- BaMgMo<sub>2</sub>O<sub>8</sub> in P-3m1: r2SCAN+SOC magnitude of the valence-band spin splitting 0.00 meV, coefficient α of the SOC-induced valence-band spin splitting 0.00 eV Å, CB spin splitting 0.00 meV, spin-splitting strength α in the conduction band 0.00 eV Å
- AlSiPS in P3m1: r2SCAN+SOC magnitude of the valence-band spin splitting 0.00 meV, CB spin splitting 0.00 meV
- PbMgSn<sub>2</sub>Br<sub>8</sub> in P2/m: r2SCAN+SOC magnitude of the valence-band spin splitting 0.00 meV, coefficient α of the SOC-induced valence-band spin splitting 0.00 eV Å, CB spin splitting 0.00 meV, spin-splitting strength α in the conduction band 0.00 eV Å
- RbZnBP2O8 in P-1: r2SCAN+SOC magnitude of the valence-band spin splitting 0.00 meV, coefficient α of the SOC-induced valence-band spin splitting 0.00 eV Å, CB spin splitting 0.00 meV, spin-splitting strength α in the conduction band 0.00 eV Å
- ZnGaPS in R3m: r2SCAN+SOC magnitude of the valence-band spin splitting 0.00 meV, CB spin splitting 0.00 meV, spin-splitting strength α in the conduction band 0.06 eV Å
- KBBr<sub>4</sub> in Pmn2<sub>1</sub>: r2SCAN+SOC magnitude of the valence-band spin splitting 10 meV, coefficient α of the SOC-induced valence-band spin splitting 0.12 eV Å, CB spin splitting 0.00 meV
- Rb2Ba3Cu2Sb2S10 in C2/m: r2SCAN+SOC magnitude of the valence-band spin splitting 0.00 meV, coefficient α of the SOC-induced valence-band spin splitting 0.00 eV Å, CB spin splitting 0.00 meV, spin-splitting strength α in the conduction band 0.00 eV Å
- C<sub>22</sub>H<sub>20</sub>N<sub>2</sub>O<sub>8</sub> in P-1: r2SCAN+SOC magnitude of the valence-band spin splitting 0.00 meV, coefficient α of the SOC-induced valence-band spin splitting 0.00 eV Å, CB spin splitting 0.00 meV, spin-splitting strength α in the conduction band 0.00 eV Å
- CH<sub>2</sub>N<sub>4</sub> in P1: r2SCAN+SOC magnitude of the valence-band spin splitting 0.00 meV, CB spin splitting 0.00 meV
- C<sub>8</sub>H<sub>18</sub>S<sub>2</sub>Te in C2/c: r2SCAN+SOC magnitude of the valence-band spin splitting 0.00 meV, coefficient α of the SOC-induced valence-band spin splitting 0.00 eV Å, CB spin splitting 0.00 meV, spin-splitting strength α in the conduction band 0.00 eV Å
- In<sub>5</sub>GaCl<sub>8</sub> in F-43m: r2SCAN+SOC magnitude of the valence-band spin splitting 10 meV, CB spin splitting 0.00 meV
- LiWO<sub>3</sub> in C2/m: r2SCAN+SOC magnitude of the valence-band spin splitting 0.00 meV, coefficient α of the SOC-induced valence-band spin splitting 0.00 eV Å, CB spin splitting 0.00 meV, spin-splitting strength α in the conduction band 0.00 eV Å
- Li3Ca2TaS6 in C2/m: r2SCAN+SOC magnitude of the valence-band spin splitting 0.00 meV, coefficient α of the SOC-induced valence-band spin splitting 0.00 eV Å, CB spin splitting 0.00 meV, spin-splitting strength α in the conduction band 0.00 eV Å
- LaHBrCl in R3m: r2SCAN+SOC magnitude of the valence-band spin splitting 130 meV, CB spin splitting 14 meV
- Ca6PbO8 in Fm-3m: r2SCAN+SOC magnitude of the valence-band spin splitting 0.00 meV, coefficient α of the SOC-induced valence-band spin splitting 0.00 eV Å, CB spin splitting 0.00 meV, spin-splitting strength α in the conduction band 0.00 eV Å
- CaCuN in Cmcm: r2SCAN+SOC magnitude of the valence-band spin splitting 0.00 meV, coefficient α of the SOC-induced valence-band spin splitting 0.00 eV Å, CB spin splitting 0.00 meV, spin-splitting strength α in the conduction band 0.00 eV Å